{"formula": "AgZn3", "sg": "P63/mmc", "xc": "r2SCAN meta-GGA", "shear modulus G [GPa]": 43, "Young's modulus E [GPa]": 113}